Calculated properties

compound  space group  method  result
GaSnBr₃  #161  r²SCAN+rVV10  shortest Sn–Br distance 2.78 Å; shortest Ga–Br distance 3.00 Å
CsRb(O2)Cl  Cm  r²SCAN+rVV10  shortest O–O bond length 1.33 Å; shortest Rb–O distance 2.90 Å; shortest Cs–O distance 3.03 Å; shortest Rb–Cl distance 3.28 Å
Ba₄Cu₃Al  #25  r²SCAN  shortest Cu–Cu bond length 2.46 Å; shortest Cu–Al distance 2.49 Å; shortest Ba–Cu distance 3.24 Å
IrGaAl₄  #141  r²SCAN  shortest Ir–Al distance 2.51 Å; shortest Ga–Al distance 2.63 Å